First-principles data

| crystal | symmetry | system | method | bulk modulus B [GPa] |
|---|---|---|---|---|
| Sc2AlCo3 | R-3m | on the lattice of Sc2FeCo3 | SevenNet-l3i5 (machine-learned potential) | 156 |